[AM05] trigonal Pd₃CoS₂Te₂ (space group P3m1): calculated band gap = 0.00 eV
[DFT (PBEsol)] ScGaN2 (space group C2/m): volume = 10.4 Å³ per atom
[PBE+D3(BJ)] ordered In₀.₅Ga₀.₅O, two-dimensional (2D) nanosheet, bilayer, 180° twist, O on top of In: mean distance to the nearest neighbour = 2.046 Å
[PET-OMAD-S+D3(BJ) (machine-learned potential)] GaSe, two-dimensional (2D) nanosheet, bilayer, 180° twist, Se on top of Ga: binding energy of the two layers = 0.471 J/m²
[DFT (PBE)] monoclinic SnPbSTe (space group Pm), SL with (m, n) = (1, 1): electron effective mass = 0.37 electron masses
[optB88-vdW] trigonal ordered ZrS₀.₅Se₁.₅ (space group P3̄m1): calculated band gap = 0.00 eV
[HSE06@PBE] SnBiSbTe4, sheet, two layers, parallel, Te over Sb (remark: doubtful): ionization energy = 4.89 eV
[r2SCAN+rVV10] CrPCl, two-dimensional (2D) nanosheet, bilayer, 180° twist, P on top of Cr: magnetic moment = 0.67 μB per atom
[PET-OMat-S+D3(BJ) (machine-learned potential)] trigonal MoWS₃Se (space group P3m1), SL with (m, n) = (2, 2): volume = 18.1 Å³ per atom
[PBE+D3(BJ)] orthorhombic K₂TlInO₂Se₂ (space group Pmm2), SL with (m, n) = (1, 1): formation energy = -0.91 eV per atom
[HSE06 hybrid DFT] PtSe₂, two-dimensional (2D) nanosheet, parallel bilayer, Se-on-Pt stacking: electron affinity = 4.42 eV
[HSE06 hybrid DFT] GeC, sheet, two layers, turned 180°, C over Ge: electron affinity = 2.70 eV
[r2SCAN meta-GGA] Zr2S3Te (space group C2): electron effective mass = 0.93 electron masses
[SevenNet-0 (machine-learned potential)] Sn2STe (space group R-3m): volume = 28.6 Å³ per atom
[DFT (PBEsol)] orthorhombic PtAu (space group Cmmm), SL with (m, n) = (3, 3): density = 20.19 g/cm³, mean distance to the nearest neighbour = 2.745 Å, lattice constant a = 2.776 Å, lattice constant b = 4.803 Å, lattice constant c = 14.51 Å, mean distance from Au to its 10 nearest neighbours = 2.799 Å
[MS2] MoS₂, two-dimensional (2D) nanosheet, bilayer, 0° twist, S at the hollow site (remark: doubtful): electron affinity = 4.26 eV